DFT results

Task: estimate the r2SCAN + SOC result for fibrous red P.
Answer: carrier concentration n = p in the undoped material at 900 K 4.5e+15 cm^-3

Q: What does r2SCAN + SOC give for PbP7 (P2_1/c, No. 14) (remark: The undoped crystal's own electrons and holes change the coefficient by 10 μV/K or more up to 10¹⁸ per cm³ at 900 K, and the second set's often at heavier doping and lower temperature too. Those values hang on the gap, and on giving electrons and holes the same relaxation time. r2SCAN usually makes a gap too narrow. HSE06 gives these bands a gap of 1.21 eV)?
A: The carrier concentration n = p in the undoped material at 600 K is 1.8e+16 cm^-3 and the carrier concentration n = p in the undoped material at 900 K is 6.8e+17 cm^-3.

Q: What does r2SCAN + SOC give for K2Ni3S4 (Fddd, No. 70) (remark: The undoped crystal's own electrons and holes change the coefficient by 10 μV/K or more up to 10¹⁸ per cm³ at 600 K and up to 10¹⁹ at 900 K, and the second set's often at heavier doping and lower temperature too. Those values, of which some even have their sign reversed, hang on the gap, and on giving electrons and holes the same relaxation time. r2SCAN usually makes a gap too narrow. HSE06 gives these bands a gap of 2.20 eV)?
A: The carrier concentration n = p in the undoped material at 600 K is 6.9e+16 cm^-3 and the carrier concentration n = p in the undoped material at 900 K is 3.1e+18 cm^-3.

Task: estimate the r2SCAN + SOC result for BaCu2SiS4 (I222, No. 23).
Answer: carrier concentration n = p in the undoped material at 900 K 9e+15 cm^-3

Task: estimate the HSE06 + SOC result for In2AlAsSe3 (Cm, No. 8).
Answer: carrier concentration n = p in the undoped material at 900 K 9.3e+15 cm^-3

Q: What does r2SCAN + SOC give for Cu2In2Se3S (C2, No. 5) (remark: The undoped crystal's own electrons and holes change the coefficient by 10 μV/K or more up to 10¹⁸ per cm³ at 300 K, up to 10¹⁹ at 600 K and up to 10²⁰ at 900 K, and the second set's often at heavier doping and lower temperature too. Those values, of which some even have their sign reversed, hang on the gap, and on giving electrons and holes the same relaxation time. r2SCAN usually makes a gap too narrow. HSE06 gives these bands a gap of 0.85 eV)?
A: The carrier concentration n = p in the undoped material at room temperature is 2.1e+17 cm^-3, the carrier concentration n = p in the undoped material at 600 K is 2.6e+18 cm^-3 and the carrier concentration n = p in the undoped material at 900 K is 8.9e+18 cm^-3.

Task: estimate the r2SCAN + SOC result for Cu2SiSe2S (Cmc2_1, No. 36) (remark: The undoped crystal's own electrons and holes change the coefficient by 10 μV/K or more up to 10¹⁸ per cm³ at 900 K, and the second set's often at heavier doping and lower temperature too. Those values hang on the gap, and on giving electrons and holes the same relaxation time. r2SCAN usually makes a gap too narrow. HSE06 gives these bands a gap of 1.87 eV).
Answer: carrier concentration n = p in the undoped material at 600 K 1.7e+15 cm^-3 and carrier concentration n = p in the undoped material at 900 K 1.7e+17 cm^-3

Task: estimate the r2SCAN + SOC result for BaTe2 (I4/mcm, No. 140) (remark: The undoped crystal's own electrons and holes change the coefficient by 10 μV/K or more up to 10¹⁸ per cm³ at 600 K and up to 10¹⁹ at 900 K, and the second set's often at heavier doping and lower temperature too. Those values hang on the gap, and on giving electrons and holes the same relaxation time. r2SCAN usually makes a gap too narrow. HSE06 gives these bands a gap of 1.06 eV).
Answer: carrier concentration n = p in the undoped material at 600 K 9.3e+16 cm^-3 and carrier concentration n = p in the undoped material at 900 K 1.9e+18 cm^-3